Relaxed structures from a DFT study of these cases:
- an O vacancy with added F near the interface of amorphous ZrO2 on amorphous Al2O3
- an O vacancy near the interface of amorphous ZrO2 on amorphous Al2O3

They can include metastable forms and reference structures, such as a clean host or a free molecule. Learned potentials proposed many of the starting structures, and made any amorphous part.

A periodic cell (Al52FO157Zr40, charge +2, net moment 1 μB), relaxed in HSE06:
250
Lattice="11 0 0 0 11 0 0 0 23.5601" pbc="T T T"
O 0.716 4.519 0.131
Zr 0.007 6.539 0.21
Zr 1.117 9.49 0.304
Zr 4.62 2.25 0.444
O 2.31 0.157 0.501
O 9.606 3.071 0.53
O 3.863 5.382 0.501
O 6.945 7.168 0.526
Zr 8.096 1.796 0.786
O 9.829 8.12 1.027
Zr 7.905 8.844 1.006
Zr 4.404 10.016 1.038
O 1.324 7.666 1.449
O 4.3 7.75 1.449
O 8.475 10.913 1.36
O 0.861 1.937 1.637
O 7.435 4.948 1.593
O 6.209 9.762 1.76
Zr 5.405 5.756 1.922
O 4.303 1.038 1.993
O 4.991 3.637 2.041
O 10.183 5.714 2.083
Zr 10.98 3.777 2.168
O 0.557 9.982 2.225
O 6.936 1.627 2.576
O 3.155 9.819 2.642
Zr 2.009 0.595 2.748
Zr 10.644 8.211 2.92
O 1.634 4.298 3.028
O 8.461 8.979 3.079
Zr 2.987 7.881 3.252
Zr 7.409 10.773 3.321
Zr 8.349 5.356 3.37
O 3.945 6.1 3.381
O 6.697 6.697 3.36
Zr 5.169 2.343 3.605
O 9.519 3.586 3.626
O 1.22 7.088 3.934
O 3.288 1.547 4.127
O 6.994 3.958 4.214
O 8.962 0.68 4.285
O 9.466 6.998 4.306
O 0.947 0.748 4.452
O 6.131 9.673 4.497
Zr 2.716 4.862 4.55
O 4.447 3.866 4.729
O 10.995 9.067 4.811
Zr 7.52 7.973 4.862
Zr 8.348 2.516 5.045
O 3.508 8.407 5.107
O 6.416 1.583 5.228
Zr 10.378 10.83 5.539
O 1.75 3.361 5.623
O 7.595 6.03 5.689
Zr 0.163 7.171 5.747
O 8.618 9.487 5.756
Zr 2.319 1.397 5.957
Zr 5.916 4.752 5.963
O 1.745 5.871 6.083
Zr 4.821 9.469 6.15
O 10.057 1.958 6.284
O 4.145 0.433 6.399
O 10.292 5.44 6.466
O 4.27 5.924 6.469
O 6.482 8.331 6.619
O 7.814 3.561 6.698
O 1.292 10.858 6.758
O 4.965 3.3 7.196
Zr 0.768 4.144 7.215
O 1.085 8.052 7.348
Zr 5.826 1.421 7.38
O 7.824 0.778 7.569
Zr 8.518 5.372 7.552
Zr 2.957 6.876 7.599
Zr 7.881 9.551 7.646
O 9.959 10.462 7.615
O 1.68 2.348 7.921
O 6.475 5.367 7.947
O 8.943 7.532 7.925
O 3.764 8.734 7.952
O 5.862 10.35 7.979
Zr 9.556 1.605 8.239
O 10.091 3.725 8.427
Zr 0.758 9.83 8.394
O 1.643 5.447 8.509
Zr 5.194 4.285 8.988
O 4.13 1.064 9.118
O 6.258 2.454 9.152
O 4.113 6.084 9.425
O 0.056 0.78 9.522
Zr 4.353 10.041 9.509
O 8.631 5.547 9.586
O 8.442 9.472 9.649
O 2.211 10.438 9.748
Zr 2.19 1.765 9.817
O 3.329 3.619 9.77
Zr 9.405 7.481 9.94
O 0.079 8.695 10.011
O 8.98 2.179 10.12
O 5.767 8.501 10.225
Zr 2.233 5.267 10.427
O 2.31 7.386 10.373
Zr 9.638 4.064 10.589
O 0.92 3.693 10.653
Zr 5.371 1.862 10.846
O 5.77 10.939 10.851
O 5.647 4.04 11.036
O 10.607 6.047 11.095
Zr 4.365 7.335 11.071
Zr 7.279 9.66 11.253
Zr 10.178 0.88 11.446
O 3.624 9.17 11.44
O 3.542 1.653 11.5
Zr 1.523 9.011 11.505
O 8.296 7.761 11.568
O 1.21 1.413 11.825
O 8.213 0.395 11.981
O 8.28 4.425 12.208
O 3.266 5.922 12.222
O 10.19 2.781 12.257
O 10.916 10.102 12.286
Al 0.889 3.202 12.393
Al 6.617 4.036 12.43
F 6.045 6.671 12.38
O 6.366 2.261 12.848
Al 10.747 6.282 12.835
Al 2.66 1.207 12.968
O 1.053 7.513 13.015
O 0.746 4.856 13.243
Al 7.57 7.319 13.156
O 7.059 9.077 13.214
O 2.092 10.432 13.437
Al 8.152 1.353 13.52
O 2.205 2.908 13.57
O 9.114 6.335 13.701
Al 2.534 6.676 13.669
O 4.209 0.645 13.811
O 9.84 0.774 13.864
O 6.618 4.624 14.093
O 3.546 8.115 14.109
Al 0.301 10.659 14.055
Al 8.459 4.602 14.175
Al 5.585 1.546 14.324
Al 3.59 9.999 14.428
O 8.638 2.841 14.458
O 6.987 0.504 14.63
O 4.497 5.73 14.684
Al 6.87 9.735 14.826
Al 1.578 4.074 14.858
O 6.773 7.251 14.903
O 0.88 1.182 15.079
Al 10.246 2.13 15.091
Al 4.933 7.571 15.15
O 2.212 5.798 15.227
O 5.194 9.446 15.326
Al 5.525 4.476 15.444
O 10.795 9.642 15.411
O 10.854 3.855 15.47
O 5.272 2.712 15.635
O 8.199 9.188 15.843
O 8.447 5.198 15.979
O 3.122 10.802 15.975
Al 8.204 7.319 16.086
Al 2.188 1.325 16.239
O 2.411 3.167 16.181
O 9.98 7.089 16.38
O 9.661 1.228 16.497
Al 10.264 5.205 16.615
Al 9.325 10.421 16.559
Al 0.055 8.462 16.708
O 4.295 7.241 16.774
Al 2.364 6.279 17.007
O 5.887 4.867 17.12
O 1.642 7.93 17.349
Al 4.253 10.338 17.297
Al 5.555 2.324 17.43
O 0.764 5.531 17.494
O 7.278 2.852 17.571
Al 7.681 4.685 17.556
O 7.345 7.107 17.647
O 5.38 0.638 17.675
O 8.016 0.007 17.78
Al 8.557 1.67 17.762
O 10.349 9.699 17.831
O 2.498 1.519 17.942
Al 2.551 3.363 17.976
Al 5.592 7.553 17.952
O 9.597 4.413 18.12
O 3.204 5.143 18.092
O 5.453 9.268 18.11
O 2.893 10.082 18.448
O 4.411 3.121 18.578
Al 4.896 4.925 18.671
Al 6.745 10.325 18.775
Al 2.069 8.654 18.92
O 1.145 3.55 19.096
Al 0.163 5.061 19.197
O 9.163 2.054 19.337
O 7.622 5.126 19.292
O 5.29 6.554 19.329
Al 7.994 7.004 19.435
Al 10.643 10.384 19.446
Al 2.601 0.531 19.495
O 7.561 8.899 19.578
O 0.785 0.666 19.742
O 9.718 6.897 19.658
Al 8.812 3.835 19.802
O 0.636 8.997 19.886
O 1.092 6.246 20.213
O 3.011 7.926 20.189
O 6.645 0.434 20.257
Al 0.894 2.354 20.385
O 5.278 4.421 20.45
O 2.662 2.04 20.482
Al 3.898 3.229 20.648
Al 10.966 7.557 20.648
O 9.385 10.758 20.587
Al 8.224 1.256 20.694
O 10.276 4.2 20.737
O 3.685 10.673 20.775
O 7.784 3.01 21.01
Al 2.66 6.327 21.047
Al 5.754 6.077 21.123
O 7.243 7.036 21.122
Al 7.193 8.778 21.292
Al 5.234 0.306 21.449
O 2.924 4.558 21.381
Al 3.929 8.925 21.359
O 5.006 2.232 21.62
O 5.611 9.405 21.655
Al 6.348 3.447 21.825
O 4.362 6.951 21.888
O 0.411 2.404 22.114
Al 9.443 10.616 22.345
O 0.064 8.058 22.353
O 8.411 1.024 22.477
O 6.44 5.066 22.501
Al 10.332 3.852 22.573
O 8.292 9.293 22.577
O 2.01 6.414 22.772
O 9.391 5.485 22.937
O 3.137 8.902 23.049
O 0.005 10.921 23.043
O 5.08 0.359 23.235
Al 2.492 4.57 23.16
O 2.76 2.796 23.449
Al 1.272 1.557 23.472
O 6.545 2.72 23.5
Al 7.727 5.675 23.525
Al 3.53 7.097 23.518

A periodic cell (Al52FO157Zr40, charge +1), relaxed in HSE06:
250
Lattice="11 0 0 0 11 0 0 0 23.5601" pbc="T T T"
Al 3.28 7.129 0.082
O 0.696 4.504 0.151
Zr 0.016 6.547 0.168
Zr 4.609 2.241 0.428
Zr 1.097 9.461 0.383
O 9.6 3.079 0.522
O 7.1 7.247 0.491
O 2.288 0.146 0.58
O 3.728 5.409 0.555
Zr 8.109 1.8 0.808
Zr 4.462 9.978 1.032
O 10.083 8.264 1.063
Zr 8.043 8.88 1.053
O 1.638 7.557 1.276
O 4.363 7.758 1.426
O 8.543 10.94 1.419
O 7.418 4.987 1.596
O 0.847 1.938 1.678
O 6.295 9.777 1.729
Zr 5.338 5.768 1.891
O 4.348 1.064 1.993
O 4.986 3.66 2.004
O 10.223 5.842 2.114
Zr 10.991 3.801 2.163
O 0.747 9.808 2.377
O 6.97 1.641 2.616
O 3.314 9.856 2.685
Zr 2.062 0.573 2.761
O 1.596 4.306 3.088
Zr 10.672 8.034 3.059
O 8.493 8.944 3.113
Zr 2.993 7.918 3.238
Zr 7.409 10.772 3.343
Zr 8.284 5.347 3.395
O 3.94 6.129 3.377
O 6.662 6.701 3.374
Zr 5.16 2.39 3.596
O 9.473 3.581 3.563
O 1.288 7.048 3.903
O 3.3 1.547 4.129
O 6.952 3.945 4.218
O 8.979 0.66 4.289
O 9.417 6.957 4.383
O 0.959 0.721 4.453
O 6.127 9.649 4.5
Zr 2.653 4.989 4.59
O 4.401 3.919 4.692
Zr 7.488 7.961 4.878
O 10.963 8.948 4.944
Zr 8.344 2.494 5.013
O 3.507 8.426 5.117
O 6.402 1.556 5.215
Zr 10.407 10.794 5.536
O 1.82 3.396 5.648
O 7.553 5.999 5.696
O 8.596 9.501 5.745
Zr 2.309 1.401 5.953
Zr 5.848 4.772 5.958
Zr 10.922 7.155 6.073
O 1.623 5.927 6.165
Zr 4.796 9.474 6.157
O 10.051 1.944 6.261
O 10.242 5.177 6.293
O 4.112 0.44 6.402
O 4.186 5.929 6.449
O 7.77 3.484 6.689
O 6.501 8.35 6.656
O 1.265 10.862 6.762
O 4.915 3.32 7.19
Zr 0.778 4.127 7.214
Zr 5.794 1.468 7.369
O 1.138 8.1 7.445
Zr 8.541 5.247 7.511
O 7.81 0.812 7.571
Zr 7.827 9.711 7.592
O 9.936 10.477 7.617
Zr 2.907 6.901 7.651
O 9.455 7.273 7.691
O 1.647 2.319 7.916
O 6.477 5.35 7.931
O 3.804 8.735 7.964
O 5.845 10.401 7.952
Zr 9.578 1.614 8.223
O 10.071 3.719 8.418
Zr 0.762 9.878 8.447
O 1.596 5.447 8.546
Zr 5.184 4.301 9
O 4.169 1.096 9.107
O 6.271 2.485 9.131
O 4.11 6.088 9.424
O 0.041 0.761 9.518
O 8.634 5.55 9.546
O 8.377 9.238 9.498
Zr 4.351 10.055 9.516
O 2.251 10.509 9.695
Zr 2.217 1.779 9.816
O 3.311 3.635 9.757
Zr 9.485 7.409 9.903
O 8.973 2.164 10.096
O 0.08 8.712 10.054
O 5.757 8.497 10.231
O 2.311 7.38 10.352
Zr 2.208 5.266 10.461
O 0.91 3.662 10.641
Zr 9.637 4.037 10.592
Zr 5.421 1.853 10.835
O 5.824 10.928 10.805
O 5.65 4.041 11.027
O 10.654 6.037 11.083
Zr 4.356 7.33 11.076
Zr 7.303 9.587 11.211
Zr 10.196 0.842 11.441
O 3.605 9.177 11.414
O 3.589 1.661 11.492
O 8.393 7.755 11.566
Zr 1.519 8.931 11.613
O 1.243 1.391 11.789
O 8.233 0.334 11.924
O 8.308 4.41 12.14
O 10.184 2.72 12.229
O 3.29 5.897 12.204
F 6.112 6.672 12.311
O 10.923 10.085 12.311
Al 0.883 3.15 12.382
Al 6.644 4.056 12.411
O 6.404 2.262 12.813
Al 10.81 6.252 12.85
Al 2.689 1.201 12.951
O 1.147 7.448 13.014
O 0.701 4.765 13.207
Al 7.606 7.301 13.153
O 7.048 9.066 13.177
O 2.088 10.451 13.426
Al 8.139 1.347 13.466
O 2.184 2.867 13.578
O 9.156 6.301 13.68
O 4.224 0.652 13.81
O 9.821 0.76 13.847
Al 2.802 6.563 13.821
O 6.677 4.68 14.043
O 3.58 8.188 14.1
Al 0.298 10.673 14.075
Al 8.478 4.603 14.191
Al 5.587 1.588 14.326
O 8.629 2.834 14.413
Al 3.582 10.014 14.43
O 6.983 0.513 14.582
O 4.413 5.9 14.661
Al 6.86 9.745 14.802
Al 1.508 4.065 14.855
O 6.812 7.29 14.905
O 0.826 1.18 15.111
Al 10.2 2.12 15.092
O 1.965 5.807 15.247
Al 4.936 7.571 15.183
Al 5.445 4.672 15.304
O 5.2 9.501 15.385
O 10.78 9.64 15.409
O 5.231 2.877 15.494
O 10.79 3.845 15.474
O 8.191 9.223 15.836
O 8.431 5.205 15.986
O 3.044 10.768 15.952
Al 8.184 7.364 16.123
Al 2.168 1.312 16.243
O 2.357 3.167 16.184
O 9.951 7.102 16.402
O 9.578 1.229 16.488
Al 10.215 5.194 16.63
Al 9.311 10.43 16.561
Al 0.042 8.466 16.702
O 4.349 7.405 16.841
Al 2.22 6.234 16.993
O 5.85 4.897 17.061
Al 4.33 10.328 17.184
O 5.257 0.78 17.331
Al 5.478 2.449 17.279
O 1.613 7.913 17.34
O 7.223 2.856 17.515
Al 7.633 4.652 17.518
O 0.685 5.501 17.544
O 7.344 7.18 17.693
Al 8.47 1.659 17.758
O 10.342 9.714 17.826
O 8.007 10.977 17.829
O 2.454 1.525 17.947
Al 2.518 3.369 17.972
Al 5.606 7.657 18.017
O 9.556 4.366 18.119
O 3.17 5.179 18.056
O 5.543 9.389 18.199
O 2.966 10.066 18.402
O 4.383 3.171 18.562
Al 4.876 4.99 18.626
Al 2.12 8.65 18.882
Al 6.908 10.219 18.931
O 1.143 3.543 19.141
Al 0.122 5.042 19.233
O 9.083 2.059 19.326
O 7.588 5.111 19.254
O 5.287 6.592 19.358
Al 10.673 10.378 19.439
Al 2.651 0.497 19.46
Al 7.992 6.942 19.471
O 9.723 6.826 19.674
O 7.654 8.826 19.723
O 0.831 0.632 19.764
Al 8.784 3.834 19.787
O 0.657 8.975 19.839
O 1.11 6.229 20.175
O 3.022 7.917 20.177
O 6.667 0.419 20.283
Al 0.971 2.311 20.401
O 5.306 4.435 20.442
O 2.725 2.001 20.467
Al 3.944 3.219 20.587
Al 10.993 7.539 20.609
O 9.419 10.79 20.579
Al 8.226 1.28 20.723
O 10.233 4.217 20.746
O 3.715 10.628 20.767
Al 2.671 6.307 21.02
O 7.802 3.041 21.066
Al 5.684 6.075 21.177
O 7.237 6.942 21.183
Al 5.239 0.279 21.449
O 2.954 4.525 21.359
Al 7.216 8.676 21.426
Al 3.934 8.875 21.392
O 5.03 2.227 21.606
O 5.633 9.36 21.701
Al 6.343 3.458 21.85
O 4.294 6.95 21.942
O 0.423 2.402 22.11
O 0.04 8.046 22.314
Al 9.489 10.629 22.328
O 8.428 1.012 22.497
Al 10.318 3.844 22.56
O 6.345 5.063 22.596
O 8.371 9.292 22.606
O 1.927 6.345 22.675
O 9.39 5.487 22.955
Al 2.465 4.545 23.127
O 3.092 8.924 23.057
O 0.021 10.939 23.089
O 5.059 0.35 23.226
Al 1.242 1.535 23.505
O 6.549 2.694 23.514
O 2.738 2.774 23.452
Al 7.718 5.691 23.517

A periodic cell (Al52FO157Zr40, net moment 1 μB), relaxed in HSE06:
250
Lattice="11 0 0 0 11 0 0 0 23.5601" pbc="T T T"
O 0.704 4.503 0.149
Al 3.284 7.127 0.073
Zr 0.027 6.548 0.168
Zr 4.612 2.245 0.432
Zr 1.106 9.462 0.385
O 9.605 3.08 0.521
O 3.734 5.404 0.542
O 7.129 7.247 0.483
O 2.291 0.151 0.572
Zr 8.114 1.804 0.81
Zr 4.479 9.975 1.018
O 10.104 8.265 1.065
Zr 8.062 8.879 1.053
O 1.664 7.555 1.248
O 4.383 7.751 1.407
O 8.562 10.945 1.41
O 7.425 4.98 1.599
O 0.852 1.94 1.678
O 6.312 9.778 1.711
Zr 5.342 5.759 1.89
O 4.359 1.062 1.99
O 4.99 3.655 2.001
O 10.239 5.845 2.11
Zr 10.998 3.807 2.173
O 0.758 9.802 2.376
O 6.976 1.64 2.606
O 3.317 9.856 2.648
Zr 2.066 0.571 2.762
O 1.598 4.306 3.096
Zr 10.681 8.021 3.071
O 8.507 8.944 3.108
Zr 3.007 7.913 3.211
Zr 7.424 10.774 3.34
Zr 8.276 5.342 3.413
O 3.949 6.117 3.362
O 6.667 6.703 3.36
Zr 5.163 2.381 3.603
O 9.475 3.58 3.567
O 1.308 7.043 3.868
O 3.3 1.541 4.124
O 6.95 3.94 4.219
O 8.987 0.657 4.293
O 9.418 6.949 4.383
O 0.961 0.715 4.452
O 6.15 9.648 4.476
Zr 2.66 4.999 4.606
O 4.401 3.908 4.684
Zr 7.487 7.966 4.877
O 10.973 8.935 4.949
Zr 8.346 2.487 5.026
O 3.53 8.455 5.052
O 6.407 1.547 5.204
Zr 10.416 10.784 5.547
O 1.827 3.404 5.652
O 7.543 5.995 5.686
O 8.609 9.492 5.745
Zr 2.305 1.404 5.962
Zr 5.837 4.766 5.963
Zr 10.897 7.154 6.107
Zr 4.793 9.489 6.145
O 1.607 5.936 6.158
O 10.052 1.947 6.26
O 10.226 5.173 6.299
O 4.108 0.457 6.394
O 4.162 5.922 6.401
O 6.503 8.355 6.643
O 7.76 3.486 6.689
O 1.262 10.864 6.768
O 4.902 3.317 7.188
Zr 0.768 4.128 7.223
Zr 5.78 1.46 7.392
Zr 8.524 5.241 7.521
O 1.131 8.097 7.456
O 7.813 0.822 7.565
Zr 7.826 9.719 7.592
O 9.935 10.48 7.618
Zr 2.909 6.898 7.652
O 9.442 7.269 7.688
O 3.808 8.726 7.847
O 1.633 2.317 7.914
O 6.454 5.351 7.927
O 5.851 10.402 7.942
Zr 9.588 1.609 8.228
O 10.059 3.719 8.419
O 1.536 5.468 8.54
Zr 0.771 9.866 8.471
Zr 5.145 4.303 9.009
O 4.136 1.08 9.132
O 6.256 2.482 9.129
O 4.047 6.077 9.382
O 0.052 0.756 9.518
O 8.373 9.241 9.491
Zr 4.396 9.915 9.548
O 8.625 5.548 9.551
O 3.28 3.638 9.733
O 2.239 10.429 9.748
Zr 2.253 1.759 9.812
Zr 9.48 7.416 9.917
O 8.979 2.162 10.093
O 0.039 8.732 10.052
O 5.822 8.508 10.261
O 2.236 7.409 10.375
Zr 2.184 5.301 10.458
Zr 9.638 4.039 10.6
O 0.884 3.696 10.659
Zr 5.409 1.829 10.828
O 5.839 10.924 10.823
O 5.634 4.04 11.015
O 10.636 6.046 11.099
Zr 4.329 7.386 11.067
Zr 7.327 9.602 11.225
Zr 10.211 0.841 11.44
O 3.587 1.729 11.521
O 8.429 7.784 11.59
Zr 1.538 8.954 11.608
O 3.613 9.205 11.579
O 1.249 1.402 11.783
O 8.247 0.352 11.934
O 10.177 2.712 12.236
O 8.302 4.407 12.154
O 3.211 5.9 12.197
F 6.186 6.609 12.291
O 10.921 10.098 12.321
Al 0.874 3.164 12.386
Al 6.624 4.083 12.402
O 6.406 2.274 12.811
Al 10.801 6.267 12.863
Al 2.684 1.215 12.957
O 1.126 7.464 13.05
O 0.657 4.763 13.24
Al 7.603 7.302 13.152
O 7.035 9.062 13.186
Al 8.146 1.363 13.468
O 2.069 10.486 13.462
O 2.159 2.869 13.597
O 9.14 6.306 13.696
O 4.226 0.655 13.803
Al 2.759 6.583 13.812
O 9.817 0.764 13.871
O 6.665 4.661 14.056
Al 0.292 10.681 14.086
Al 8.465 4.603 14.184
O 3.539 8.19 14.169
Al 5.588 1.595 14.307
O 8.632 2.841 14.429
Al 3.572 10.02 14.426
O 6.981 0.518 14.582
O 4.4 5.893 14.655
Al 6.852 9.748 14.805
Al 1.493 4.072 14.864
O 6.795 7.286 14.914
O 0.814 1.185 15.145
Al 10.198 2.122 15.11
Al 4.917 7.56 15.19
Al 5.427 4.664 15.303
O 1.956 5.809 15.256
O 5.196 9.506 15.405
O 10.77 9.644 15.419
O 5.223 2.861 15.505
O 10.79 3.838 15.51
O 8.183 9.221 15.838
O 8.427 5.208 15.992
O 3.063 10.797 15.955
Al 8.177 7.357 16.116
Al 2.171 1.325 16.246
O 2.362 3.18 16.191
O 9.945 7.102 16.409
O 9.571 1.228 16.501
Al 10.214 5.196 16.636
Al 9.308 10.427 16.56
Al 0.036 8.465 16.704
O 4.338 7.385 16.854
Al 2.225 6.239 16.993
O 5.841 4.892 17.062
Al 4.339 10.329 17.177
Al 5.476 2.443 17.288
O 1.609 7.916 17.341
O 5.269 0.773 17.397
O 7.22 2.858 17.524
Al 7.626 4.656 17.518
O 0.686 5.507 17.551
O 7.341 7.176 17.694
Al 8.462 1.655 17.763
O 10.335 9.71 17.832
O 8.002 10.974 17.831
O 2.458 1.535 17.951
Al 2.514 3.377 17.976
Al 5.603 7.649 18.016
O 9.56 4.372 18.13
O 3.166 5.182 18.07
O 5.535 9.377 18.202
O 2.965 10.068 18.395
O 4.381 3.175 18.571
Al 4.874 4.991 18.628
Al 2.121 8.654 18.878
Al 6.894 10.224 18.926
O 1.142 3.542 19.147
Al 0.121 5.041 19.233
O 9.085 2.06 19.327
O 7.587 5.114 19.254
O 5.288 6.589 19.361
Al 10.674 10.378 19.439
Al 2.658 0.498 19.453
Al 7.992 6.948 19.468
O 9.721 6.836 19.676
O 7.651 8.834 19.719
O 0.835 0.63 19.761
Al 8.785 3.837 19.786
O 0.661 8.977 19.841
O 1.109 6.23 20.172
O 3.026 7.917 20.171
O 6.67 0.419 20.286
Al 0.977 2.306 20.402
O 5.312 4.435 20.447
O 2.728 1.996 20.471
Al 3.949 3.215 20.581
Al 10.995 7.541 20.609
O 9.425 10.794 20.581
Al 8.228 1.281 20.723
O 10.232 4.221 20.749
O 3.724 10.627 20.758
Al 2.675 6.305 21.01
O 7.801 3.042 21.061
Al 5.692 6.075 21.177
O 7.24 6.948 21.177
O 2.957 4.522 21.348
Al 5.241 0.284 21.446
Al 7.222 8.681 21.424
Al 3.94 8.874 21.385
O 5.035 2.227 21.598
O 5.637 9.36 21.704
Al 6.344 3.46 21.849
O 4.299 6.948 21.934
O 0.426 2.403 22.109
O 0.044 8.045 22.311
Al 9.493 10.635 22.331
O 8.432 1.018 22.495
Al 10.324 3.846 22.563
O 6.358 5.066 22.596
O 8.379 9.295 22.602
O 1.933 6.341 22.662
O 9.399 5.487 22.955
O 3.101 8.926 23.046
Al 2.47 4.543 23.118
O 0.026 10.939 23.087
O 5.064 0.356 23.219
O 2.743 2.775 23.446
Al 1.246 1.537 23.507
O 6.552 2.694 23.509
Al 7.73 5.684 23.526
